According to rev-vdW-DF2, Mo(PF₃)₆ adsorbed on the Mo(110) surface precovered with 6.8 × 10^14 O atoms/cm² (in-plane cell area 1.75 nm²) has a longest molybdenum-phosphorus bond length in the adsorbate of 2.38 Å and a longest fluorine-phosphorus bond length in the adsorbate of 1.59 Å.